First-principles data

We ran DD-PBE0 on HSE06 geometries on Re replacing Al in wurtzite AlN (P63mc) (charge -1, spin 5/2, about C3v symmetry, nucleus: N with 4 Al at 1.89 to 1.90 Å, 3.26 Å from the atom with the most spin) and found that its isotropic ¹⁴N hyperfine coupling a is 1.73 MHz, its axial ¹⁴N hyperfine coupling b (A∥ = a + 2b) is 0.28 MHz, its quadrupole coupling eQVzz/h of ¹⁴N is -0.11 MHz and its net spin on the atom (in its Voronoi cell) is 0.026 electrons. When Mg replacing Si neighboring Ge replacing Si in α-quartz SiO2 (q = -1, S = 1/2, approximately C1 symmetry) is calculated with DD-PBE0 on HSE06 geometries (remark: HSE06, which gave the structure, may spread the hole too far), the net spin on all the Ge atoms is -0.01 electrons, the net spin on all the Mg atoms is -0.01 electrons, the net spin on all the O atoms is 1.02 electrons and the net spin on all the Si atoms is 0.00 electrons. When a C atom (in CH3Al; bonded to 3 H and Al) of reacted AlMe3 (split into CH3Al (on O), CH3 (on O) and CH3CuO (with CuO from the slab, with no bond to the surface)) on bare Cu2O(111) (coverage 0.81 per nm²) is calculated with r2SCAN+rVV10 (remark: another termination may be more stable; the surface is metastable, as it has a lower form; includes a rearrangement of the slab; other products may be lower), the bond length C-H is 1.09 Å, the bond length C-Al is 1.94 Å and the height above the adsorbate-free surface's top heavy atom is 2.7 Å. We ran RPBE on a Si•(O₂Si) dangling bond near the Si(110)/SiO2 boundary (1.4 Å into the amorphous SiO2 from interface 1, total charge 0, reaction: Si-F + H2O → Si-OH + HF) (remark: one path at one site in one model; the products have a lower arrangement; not checked against measurements) and found that its reaction energy (final less initial state) is 1.32 eV. We ran RPBE//rev-vdW-DF2 on ScCp3 adsorbed on Sc/Si-terminated ScSi(010) (axes c < a < b) (remark: the same calculation in rev-vdW-DF2 missed its lab check; an adsorbate's ring lies on the surface, and has nearly left its metal) and found that its adsorption energy (negative if bound) is -0.08 eV. When an O atom (bonded to 1 In and 4 Zn; to 1 In and 3 Zn without the defect; 2.58 Å from the defect) at interstitial H (charge -1; as H on metal; nearest metals Zn at 1.6 Å, In at 1.8 Å, Zn at 2.4 Å, Zn at 2.9 Å and Zn at 3.1 Å) in amorphous In-Zn oxide (In:Zn = 1:2) is calculated with LAK on r2SCAN geometries (remark: such values missed their lab check; a learned potential made the glass; usually not the lowest form at this charge), the quadrupole coupling C_Q of ¹⁷O is -1.23 MHz. When a N monovacancy neighboring Hf replacing Si in beta-Si3N4 (charge -2, spin 1/2, on the N site with 3 Si at a mean 1.74 Å, about Cs symmetry, nucleus: Si with 4 N at 1.68 to 1.76 Å, 3.06 Å from the atom with the most spin) is calculated with hybrid DFT (HSE06) (remark: the isotropic part lacks core polarization), the principal ²⁹Si hyperfine value (smallest in size) is -3.92 MHz, the principal ²⁹Si hyperfine value (middle in size) is -4.63 MHz and the principal ²⁹Si hyperfine value (largest in size) is -12.6 MHz. When gaseous BH2(NEt2) (name: (diethylamino)borane) is calculated with binary-encounter-Bethe (BEB) theory on G0W0 levels//ωB97X-D3(BJ) (remark: not checked against measurements), the electron-impact ionization rate coefficient (Maxwellian electrons, kT = 2 eV) is 2.8e-16 m³/s, the electron-impact ionization rate coefficient (Maxwellian electrons, kT = 3 eV) is 2.6e-15 m³/s, the electron-impact ionization rate coefficient (Maxwellian electrons, kT = 5 eV) is 1.9e-14 m³/s and the electron-impact ionization rate coefficient (Maxwellian electrons, kT = 10 eV) is 1.1e-13 m³/s. When an interstitial N atom neighboring As replacing Si in 4H-SiC (4H polytype, 0 charge state, C1 symmetry) is calculated with PBEsol at r2SCAN's lattice, the bond length N-C (at the defect) is 1.408 Å. We ran BEEF-vdW on rev-vdW-DF2 geometries on an ordered monolayer of the thiol C2H6S (R-SH → RS* + H*, R = ethyl, H* on a surface anion) on uncovered (110) surface of TiO2 with the rutile structure (molecular coverage 2.61 nm⁻², 1 per periodic cell) (remark: this kind of calculation missed its lab check; sensitive to the slab's thickness; such changes were mostly too negative; protons moved, so the layer isn't quite the equation's product) and found that its change in work function on coating (the step in the vacuum level, with no band bending) is -1.41 eV. We ran DFT-PBEsol on Mg_5 adsorbed on a 2D h-BN monolayer (unreacted with the surface) (remark: the same calculation in r2SCAN+rVV10 missed its lab check; a larger cell may hold a lower, longer shape) and found that its energy of the heaped or upright form less the flat-lying form is -0.67 eV. We ran optB88-vdW//rev-vdW-DF2 on the reaction SiH3N(CH3)2* → SiH2N(CH3)2* + H* on Si-terminated TaSi2(10-12) precovered with 7.9 CH3 per nm² (lateral cell area: 1.53 nm²) (remark: the same calculation in rev-vdW-DF2 missed its lab check on clean surfaces' barriers; the layer has a lower arrangement that the search missed; the surface itself rearranges; it binds differently on the clean surface) and found that its energy of the transition state less that on the clean surface, both relative to the gas is 1.81 eV.